Computed values

r2SCAN meta-GGA predicts that AgBiS2 (P3m1) has a shear modulus μ of 15 GPa and an elastic modulus of 41 GPa.